DFT results

Task: estimate the transition-state theory on HSE06-D3(BJ) on r²SCAN+rVV10 geometries result for an individual Cl atom on a defect-free, free-standing trigonal prismatic (1H) MoS2 monolayer (remark: not checked against measurements; bonds of the sheet break open; new bonds form within the sheet; the atom probably desorbs more easily than it passes; rough, by a factor of ten or more; no tunnelling).
Answer: log10 of the rate of crossing the barrier through the sheet in s⁻¹ (from where it lands, 25 °C) -117.0 and log10 of the rate of crossing the barrier through the sheet in s⁻¹ (from where it lands, 400 °C) -45.6

Q: What does r²SCAN on r²SCAN+rVV10 geometries give for a surface W atom (bonded to O and 10 W, and to Si of the adsorbate; 1.1 Å below the adsorbate-free surface's top heavy atom) beside the adsorbed product of the step SiH3(NiPr2) → SiH3* + NiPr2* on W(110), with half a layer of O in threefold hollows (2×1) (coverage 0.88 per nm²) (remark: the product may have lower forms)?
A: The Bader charge of W (ground state) is 0.36 e and the Bader charge of W (with the core hole, counting its charge) is -0.24 e.

Q: What does r²SCAN on HSE06 geometries give for La on Hf's site next to Si on Hf's site in monoclinic HfO2 (P21/c) (charge 0, spin 1/2, about C1 symmetry, nucleus: O with 1 O at 2.10 Å and 3 Hf at 2.11 to 2.17 Å, with the most spin) (remark: a lower, rearranged state exists)?
A: The quadrupole coupling eQVzz/h of ¹⁷O is -6.96 MHz and the net spin on the atom (in its Voronoi cell) is 0.510 electrons.

Task: estimate the r²SCAN result for the Cl–B complex (Cl_{C}–B_{C}) in 4H-carborundum (P63mc, no. 186) (4H polytype, charge -1, C1 symmetry, atom: the defect's B, with 4 Si as neighbours).
Answer: on-site force constant (stiffest axis, with all other atoms held) 31.3 eV/Å², on-site force constant (middle axis, with all other atoms held) 27.3 eV/Å² and on-site force constant (softest axis, with all other atoms held) 23.4 eV/Å²

Q: What does HSE06 give for interstitial Ag in HfZrO4 (hafnium zirconate) (P-1, no. 2) (alloy with an ordered atomic arrangement) (remark: a lower state may be missing; the carriers may be the host's own; less sure for a partly filled d or f shell; the host's gap may be too narrow; this method missed its lab check)?
A: The transition level above valence band (+3/+2) is 1.19 eV, the transition level below conduction band (+3/+2) is 4.26 eV, the transition level above valence band (+2/+1) is 1.56 eV, the transition level below conduction band (+2/+1) is 3.89 eV, the transition level above valence band (+1/-1) is 4.71 eV and the transition level below conduction band (+1/-1) is 0.74 eV.

Q: What does PBEsol on rescaled r²SCAN geometries give for PtAl2 (Fm-3m)?
A: The bulk density of states at the Fermi level is 0.392 states/(eV atom).

Task: estimate the optB88-vdW//rev-vdW-DF2 result for the dissociation of adsorbed SiH3SiH2 into adsorbed SiH3 and SiH2 on the Si-terminated Mo5Si3(110) surface (remark: not checked against measurements).
Answer: reaction energy (each species adsorbed separately) -0.79 eV

Task: estimate the r²SCAN ΔSCF on r²SCAN+rVV10 geometries result for an O atom (bonded to C; O-C 1.14 Å; one of 2 alike) of intact adsorbed dicobalt hexacarbonyl tert-butylacetylene on β-Si3N4 (0001) surface without adsorbates (θ = 0.67 nm⁻²) (remark: its lab check passed, but had no case like this; the surface is metastable, as it has a lower form; partly dissociated, with a bond stretched by over 18%; at best metastable, as a reacted form is lower; a bond of the surface opens; less sure, as electrons probably drifted into a level that the hole pulls down).
Answer: core-level O 1s binding energy (from the vacuum level of the adsorbate-free surface, calibrated to one measured line) 538.97 eV

Q: What does RPBE//rev-vdW-DF2 give for H2 adsorbed on Rh(211) precovered with 5.6 Cl per nm² (1.07 nm² cell) (remark: the same calculation in rev-vdW-DF2 missed its lab check on clean surfaces; it may split as it lands)?
A: The change in adsorption energy from the clean surface (positive if weaker) is 0.37 eV.

Task: estimate the HISS result for interstitial Ag near the interface of amorphous Al2O3 on amorphous InGa3Zn2O8 (1.5 Å into the amorphous InGa3Zn2O8 from interface 2, bonded to 4 O at charge +3, bonded to 3 O + 1 Zn at charge +1) (remark: one site in one model; a metastable level in HSE06; includes a wider rearrangement of the stack; the defect moves or rebonds away from this site; not converged with the cell's size).
Answer: transition level above valence band of amorphous InGa3Zn2O8 (+3/+1) 1.20 eV

Q: What does r²SCAN+rVV10 give for an α-In2Se3-type monolayer of GaInSe2Te (Se-Ga-Te-In-Se from the bottom) (the polar form is the one with its fourfold metal below, lowest form kept from a search in a 3×1 cell, on the polar form's lattice, space group P1) (remark: not checked against measurements; rough, as the gap is nearly or fully closed; the gap closes away from the polar form, so it's sensitive to the k-mesh; only roughly relaxed, and may have returned to the polar or another known form)?
A: The energy relative to the polar form is -48.00 meV per 5-atom cell.

Task: estimate the harmonic transition-state theory on RPBE//rev-vdW-DF2 result for Al(CH3CH(CH2)CH3)(CH2CHCH2)* → Al(CH2CHCH2)* + CH3CH(CH2)CH3* on the Al-terminated NiAl(100) surface.
Answer: log10 of the forward rate constant in s⁻¹ (200 °C) -2.0, log10 of the forward rate constant in s⁻¹ (300 °C) 0.5, log10 of the forward rate constant in s⁻¹ (400 °C) 2.3 and log10 of the backward rate constant in s⁻¹ (300 °C, per site at unit coverages) 0.7